Computed values

strontium magnesium pyrophosphate (space group C2)
functional: HSE06
remark: doubtful: it includes the strain energy of another functional's geometry
mixing enthalpy with respect to C2/m Sr<sub>2</sub>P<sub>2</sub>O<sub>7</sub> and C2/m Mg<sub>2</sub>P<sub>2</sub>O<sub>7</sub>: 18.84 meV atom⁻¹